{"formula": "monoclinic ScIn2Al2GaN6", "sg": "Cm, monoclinic", "xc": "SCAN", "remark": "doubtful: it includes the strain energy of another functional's geometry", "excess enthalpy over a mechanical mixture of Cm ScIn2Ga3N6 and Cm ScIn2Al3N6 [meV/atom]": -5.773}